the reaction Si(CH3)2(OC(CF3)(CHC(CF3)(O)))* → hfac* + Si(CH3)2* on Ru(0001), hfac: hexafluoroacetylacetonate by harmonic transition-state theory on RPBE//rev-vdW-DF2 -> log10 of the forward rate constant in s⁻¹ (200 °C) 9.5, log10 of the forward rate constant in s⁻¹ (300 °C) 10.2, log10 of the forward rate constant in s⁻¹ (400 °C) 10.7, log10 of the backward rate constant in s⁻¹ (300 °C, per site at unit coverages) 8.1
bare Mo(110), reaction HfCl4 → HfCl3* + Cl* at a full inhibitor layer of (dimethylamino)trimethylsilane (bound by SiMe3(NMe2) → SiC5H14N* + ½ H2; 2.0 per nm²), 1.54 nm² cell by r2SCAN+rVV10 (remark: other bonds change too; the inhibitors move aside, over an unknown barrier) -> Bader charge of the reacting Hf atom at the transition state 1.68 e, Bader charge of the reacting Cl atom at the transition state -0.69 e
the reactant complex of the gas-phase protolysis TiCl4 + HN(CH3)2 → Ti(N(CH3)2)Cl3 + HCl, singlet by PBE0-D3(BJ)//ωB97X-D3(BJ) (remark: not checked against measurements) -> enthalpy at 298 K relative to the separated reactants -80.0 kJ/mol
Si on the Ni site at the (011) twin boundary in MnP-type NiSi, segregant areal density 1.51 nm^-2 by DFT-PBEsol (remark: not checked against measurements) -> segregation energy from the same sort of site in bulk NiSi (negative if bound) (most stable site) -0.39 eV
low-density a-InGaZnO₄ (ρ = 5.53 g/cm³), O atom (bonded to 3 In and 1 Zn; 3.99 Å from the defect) at an O vacancy holding one H (charge +1; as H on metal; the missing O was bonded to 3 Ga and 1 Zn; nearest metals Ga at 2.1 Å, Zn at 2.2 Å, Ga at 2.4 Å, Ga at 2.5 Å and Ga at 3.1 Å) by DFT-r2SCAN (remark: not checked against measurements; a learned potential made the glass; the structure isn't a minimum in HSE06; without the cell's charged background, about 0.2 eV higher per unit of positive charge; with the core hole its sign may differ) -> initial-state O 1s binding-energy shift (relative to its element's mean in the defect-free film) 0.06 eV, initial-state O 1s binding-energy shift (relative to the same atom without the defect) -0.03 eV
OH- and H-passivated Si(100)-2×1 (one of each per dimer, OH lining one side of the row and H the other), C atom (in C2H4O; bonded to H, O and C, and to Si of the surface) of reacted MeCHO (inserted into a surface Si-Si bond), areal coverage of 0.85 per square nanometer by HSE06 ΔSCF on r2SCAN+rVV10 geometries (remark: not checked against measurements; other products may be lower) -> core-level C 1s binding-energy shift (relative to C bonded to H, O and C in gaseous MeCHO) -3.88 eV
HfRe2 in P63/mmc, r2SCAN structure by DFT-PBEsol -> mean Fermi velocity 4.05 ×10⁵ m/s
gas-phase dissociation Sn(vinyl)2 → Sn(vinyl) + C2H3 by PBE0-D3(BJ)//ωB97X-D3(BJ) (remark: not checked against measurements) -> bond dissociation energy at 0 K 2.72 eV
an isolated pair of neutral Ag and Sb atoms, lowest electronic state found, relative to the separate atoms by scalar-relativistic ωB97M-V (remark: not checked against measurements) -> interaction energy (0.35 Å apart) 9035.6 eV, interaction energy (0.4 Å apart) 6254.9 eV, interaction energy (0.45 Å apart) 4534.7 eV, interaction energy (0.5 Å apart) 3379.6 eV, interaction energy (0.6 Å apart) 1924.2 eV, interaction energy (0.7 Å apart) 1109.3 eV
α-cristobalite SiO2(101) with 2.4 OSiMe3 and 2.4 OH per nm², C atom (in C5H2F6O2; bonded to 3 F and C; one of 2 alike) of reacted hexafluoroacetylacetone (enol) (turned into C6H5F6O2 (with CH3 from the slab, on Si)), coverage 0.61 per nm² by HSE06 ΔSCF on r2SCAN+rVV10 geometries (remark: its lab check passed, but had no case like this; one of several forms of this termination; other products may be lower) -> core-level C 1s binding energy (from the vacuum level of the adsorbate-free surface, calibrated to one measured line) 297.49 eV
WCp2H2 adsorbed on hydroxylated α-Al2O3(0001), with 15.3 bridging OH per nm², molecular adsorbate, areal density 0.73 nm⁻² by r2SCAN+rVV10 (remark: not checked against measurements) -> adsorption energy (negative if bound) -0.95 eV
hexagonal Pd₂Si in P6̄2m, freestanding 1.12 nm (101̄0) film, 14 atomic layers, Pd termination top and bottom, bulk-truncated d_12(Pd–Si) = 0.34 Å by DFT-r2SCAN -> density of states at the Fermi level 0.242 states/(eV atom)